formula; space group; system; method; largest lasting magnetic moment of any d shell in the paramagnetic regime [Bohr magnetons]; instantaneous d-shell moment (maximum over sites) [Bohr magnetons]
Sn₃Ni₁₂Sb; P4/mmm; Mn-for-Ni substitution (site 2 of 5), doped with 8.33% manganese; PBEsol+DMFT; 2.946; 3.236
lacunar spinel GaTi₄S₈; -; Br-for-S substitution (3-fold site), doped with 12.5% bromine; PBEsol+DMFT; 0.382; 1.558